r²SCAN run on non-crystalline In–Ga–Zn oxide with [In]:[Ga]:[Zn] = 4:1:1, O atom (bonded to 4 In; 2.74 Å from the defect) at an O vacancy with one H 4.1 Å away (charge -1; as H on metal; the missing O was bonded to 3 In and 1 Ga; the metals nearest to the vacant site are In at 1.6 Å, In at 1.7 Å, In at 2.5 Å, In at 3.3 Å and In at 3.4 Å) (remark: not checked against measurements; a learned potential made the glass; it may ionize in a larger cell; metals trap two of the electrons, and in HSE06 such forms are almost never as stable as charge +1; without the cell's charged background, about 0.2 eV higher per unit of positive charge; with the core hole its sign may differ) finished: O 1s BE shift (initial state only) vs. mean O BE of the defect-free film = 0.21 eV, initial-state oxygen 1s core-electron binding energy minus that of the same atom without the defect = 0.39 eV
ωB97M-V//ωB97X-D3(BJ) run on reactant complex for gas-phase abstraction from TiBr4 by GeH3 to give TiBr3 and GeH3Br, in the doublet electronic state (remark: not checked against measurements) finished: relative enthalpy ΔH at 298 K (isolated reactants taken as zero) = -4.6 kJ mol⁻¹
rev-vdW-DF2 run on dissociation of adsorbed Si2H6 into 2 SiH3* on Ni/Si-terminated NiSi(111) precovered with 8.6 CO nm⁻², 1.16 nm² of surface per periodic cell (remark: the saddle has no imaginary mode on a rigid slab; the surface itself rearranges; the layer rearranges into a higher form than its reference, and a lower one may exist; DFT didn't follow the whole path) finished: breaking Si–Si bond length in the transition state = 3.04 Å, net Bader charge of the adsorbate at the transition state = 0.32 e, ZPE correction to E_a,fwd = 0.06 eV
PBEsol on r²SCAN geometries run on orthorhombic RhSi (rhodium silicide) [Pnma], Ir_Rh (remark: not checked against measurements) finished: heat of solution of iridium (references: bulk Ir and bulk Rh) = 0.25 eV
r²SCAN run on non-crystalline In–Ga–Zn oxide with [In]:[Ga]:[Zn] = 10:1:1, O atom (bonded to 3 In and 1 Zn; 2.75 Å from the defect) at an O vacancy holding one H (charge +1; as H on metal; the missing O was bonded to 1 In, 1 Ga and 1 Zn; nearest metals Ga at 1.8 Å, Zn at 2.0 Å, In at 2.2 Å, In at 3.3 Å and In at 3.7 Å) (remark: not checked against measurements; a learned potential made the glass; the structure isn't a minimum in HSE06; without the cell's charged background, about 0.2 eV higher per unit of positive charge; with the core hole its sign may differ) finished: O 1s BE shift (initial state only) vs. mean O BE of the defect-free film = -0.14 eV, initial-state oxygen 1s core-electron binding energy minus that of the same atom without the defect = 0.29 eV
rev-vdW-DF2 run on bare tetragonal SrTiO3(001), SrO-ended, ordered monolayer of the carboxylic acid C5H10O2 (R-COOH → RCOO* + H*, R = butyl, H* on a surface anion), Γ = 3.3 molecules nm⁻², 1/cell (remark: this kind of calculation missed its lab check) finished: d_SAM (top uncoated-surface atom to top adsorbate atom, excl. H) = 4.8 Å
RPBE//r²SCAN+rVV10 run on (10-10) surface of LaCl3, reaction La* + Cl* + CF3COOH(g) → La(CF3COO)* + HCl(g) at a top La atom (originally bonded to 8 Cl), simulation cell with a 1.96 nm² cross-section parallel to the surface (remark: not checked against measurements) finished: reaction energy of the ligand uptake step = -0.15 eV
PBEsol on HSE06 geometries run on SiO2 film on the Si(001) substrate, regular Si-Si bond with added F (charge -1; 0.3 Å into the amorphous SiO2 from the interface; nearest its centre are Si at 1.3 Å, Si at 1.7 Å and F at 1.9 Å) in a stack (remark: atoms' shifts narrowly missed their lab check; one small model of the interface; the passivant doesn't stay bonded at the defect) finished: initial-state Si 2p BE with the defect minus that without it, for one atom 1.3 Å from the defect center = -0.42 eV, initial-state Si 2p BE with the defect minus that without it, for one atom 1.7 Å from the defect center = -0.36 eV, initial-state O 1s BE with the defect minus that without it, for one atom 2.0 Å from the defect center = -0.63 eV, initial-state O 1s BE with the defect minus that without it, for one atom 2.2 Å from the defect center = -0.46 eV, initial-state Si 2p BE with the defect minus that without it, for one atom 2.6 Å from the defect center = -0.57 eV, defect-induced O 1s BE shift without final-state effects (one atom 2.8 Å from the defect center, lower signed value of the 2 site types there) = -0.46 eV
HSE run on missing O atom with N added, near the boundary of amorphous HfO2 on amorphous In2O3, depth in a-In2O3 = 6.5 Å, relative to interface 1 (remark: one site in one model; shallow levels aren't counted; the defect moves or rebonds away from this site; includes a wider rearrangement of the stack; a more oxidized form may be more stable; its depth differs with its charge) finished: q for E_VBM ≤ E_F ≤ E_CBM in a-In2O3 = 5 e
rev-vdW-DF2 run on Rh(C2H4)2(acac)* on Rh(111) with 7.6 pre-adsorbed O* per nm², 1.57 nm² cell, acac: acetylacetonate (remark: the layer has a lower arrangement that the search missed) finished: adsorbate net charge from Bader charge analysis = 0.58 e, ΔΦ_ads = -1.26 eV, highest-frequency harmonic mode of the adsorbate = 3131 cm-1
rev-vdW-DF2 run on the reaction SiI2CH3* → SiICH3* + I* on Sc/Si-terminated ScSi(010) (axes c < a < b) (remark: this method missed its lab check; further bonds break past the saddle; the top lies below the separated reactants or products) finished: forward barrier E_a,fwd, referenced to the adsorbed reactant = 0.05 eV
r²SCAN+rVV10 run on gadolinium-doped HfO2, monoclinic P21/c polymorph, 6.25% cation-site substitution, 1.56% of O sites vacant as compensation, in-plane cell vectors of the polar phase's (111) plane scaled by -2% biaxial strain, own orientation of lowest energy, one special quasi-random Hf30Gd2O63 cell (remark: not checked against measurements; the monoclinic phase is strongly distorted) finished: energy relative to the polar o-phase (Pca2_1) film = 3.5 meV per formula unit
r²SCAN ΔSCF run on 4H-silicon carbide, Pt_i, 4H polytype, charge -2, atom: Pt with 3 C at 2.03 to 2.38 Å and 5 Si at 2.15 to 2.57 Å, part of the defect (remark: such values missed their lab check, which had only other elements) finished: Pt 4f BE shift referenced to the Pt_i defect with charge 0 = -1.30 eV, initial-state contribution to the Pt 4f core-level shift relative to interstitial Pt in charge state 0 = -1.31 eV, final-state contribution to the Pt 4f core-level shift relative to interstitial Pt in charge state 0 = 0.01 eV
PBEsol on HSE06 geometries run on MgO [Fm-3m], Li on Mg's site next to N on O's site, charge 0, spin 1, about C2v symmetry, nucleus: Mg with 5 O at 2.03 to 2.12 Å and 1 N at 2.19 Å, 2.19 Å from the atom with the most spin, mean of 4 alike (remark: the isotropic part lacks core polarization) finished: isotropic HFCC of magnesium-25 = 1.62 MHz, ²⁵Mg axial hyperfine parameter b (A∥ = a + 2b) = -0.44 MHz
r²SCAN run on hexagonal NbSi2 (niobium disilicide) [P6222], Fe_Si, element-rich limits at μ_i = μ_i(pure element) or where a vacancy formation energy reaches zero, other compounds neglected (remark: not checked against measurements) finished: dissolution energy of Fe from bulk Fe (Nb-rich) = 0.68 eV, dissolution energy of Fe from bulk Fe (Si-rich) = 1.48 eV
TASK run on regular As-As bond with added NH near the interface of Al2O3 on As-terminated GaAs(001), distance from interface 1 1.0 Å, within GaAs, upper (001) face ending in As and adjoining Al2O3 (remark: one site in one model; shallow levels aren't counted; a lower structure may be missing; the passivant doesn't stay bonded at the defect; includes a wider rearrangement of the stack) finished: preferred charge state in the p-type limit (Fermi level at the GaAs VBM) = -1 e, most stable defect charge when the Fermi energy is at the bottom of the GaAs conduction band = -2 e
rev-vdW-DF2 run on α-cristobalite SiO2(101) with 4.9 single silanols per nm², band of the rock of CH3 bonded to Si (the highest in wavenumber of 3 such; 3 modes per cell) at the reacting site before the step O-SiMe3* + BCl3 → O-BCl2* + SiMe3Cl (earlier: SiMe3(NMe2) binds at O-H and loses NMe2 as HNMe2), 1.6 nm² cell (remark: not checked against measurements) finished: out-of-plane IR intensity per cell = 17 km/mol
RPBE run on B impurity at the bcc W Σ5 (210)[001] symmetric tilt GB, solute concentration per unit boundary area: 1.11 nm⁻² (remark: the same calculation in r2SCAN missed its lab check) finished: impurity segregation energy at its preferred segregation site, relative to its preferred site in bulk tungsten (negative if bound) = -3.95 eV
DD-r²SCAN run on 2H-aluminum nitride, Mg_Al-V_Al, N↑ − N↓ equivalent to 1 μB at q = +1 and 2 μB at q = 0, higher-lying local minimum at q = 0 (remark: one charge is never the lowest (negative U); the same atoms are lower as another defect; the spin is unsure; may be a broken-symmetry spin state) finished: configuration coordinate displacement ΔQ for the +1/0 transition = 1.37 amu^½ Å, max. atomic displacement, +1/0 = 0.18 Å
one-shot HSE06 on r²SCAN+rVV10 orbitals and geometries run on unsupported 6-cation-layer Hf0.5Zr0.5O2 (101) slab cleaved from the tetragonal P42/nmc phase, indexed on a 3.6 × 3.6 × 5.2 Å cell, Hf and Zr in alternate planes, with 2 H2O taken up on each face, doped with 1 Ti for Hf per 45 Å² cell, dopants in the second cation layer at the face with the higher vacuum level before doping (remark: the same calculation in r2SCAN+rVV10 missed its lab check; the doped film is only metastable with the dopants in the middle) finished: ΔE_seg(Ti) referenced to the slab centre (favourable if < 0) = -0.181 eV per Ti
r²SCAN+rVV10 run on adatom on Fe(110), added Fe atom (originally bonded to 4 Fe) carrying 1 hfac, simulation cell with a 1.44 nm² cross-section parallel to the surface finished: Bader charge on Fe = 0.47 e, total net charge on the ligands (Bader) = -2.02 e, outward relaxation of the Fe atom = 0.07 Å, smallest bond length linking the iron atom to the surface = 2.28 Å, residual coordination number of the Fe atom to the surface = 3
LAK on r²SCAN geometries run on rutile GeO2 (P42/mnm) with Ce on 6.25% of the Ge sites (2.2×10²¹ cm⁻³), periodic array of neutral dopants, at the undoped r2SCAN lattice, site symmetry mmm, no spin-orbit coupling (remark: not checked against measurements; another form is close in energy, and other methods may prefer it; other states lie between the host-like edges) finished: computed E_g between filled and empty bands (doped supercell, sampled k-points) = 2.789 eV
PBEsol + Landauer transport run on Ni on the Al site at the Σ5 (310)[001] symmetric tilt grain boundary of L1_2 Al3Sc, solute concentration per unit boundary area: 0.95 nm⁻² (remark: the same calculation in r2SCAN missed its lab check on pure metals' clean boundaries; may not be converged) finished: solute contribution to the specific grain boundary resistance = 0.060 fΩ m², ASR (area-specific resistance) = 1.82 fΩ m², electron reflection coefficient R (mean) = 51.5 %, area-normalised Landauer conductance, G/A = 0.2823 ×10¹⁵ S/m²
harmonic transition-state theory on optB88-vdW//rev-vdW-DF2 run on AlH2(CH3)* dissociation into AlH2* and CH3* on the Al/Ru-terminated RuAl(110) surface (remark: the same calculation in rev-vdW-DF2 missed its lab check on barriers; a bond is so stretched that an adsorbate may be little more than its pieces; the barrier may be far too high, as the path may not begin at the reactant's lowest pose; no saddle, as the path falls straight to the products) finished: log10 k_fwd (s⁻¹) at 200 °C = -0.8, log10 k_fwd (s⁻¹) at 300 °C = 1.4, log10 k_fwd (s⁻¹) at 400 °C = 2.9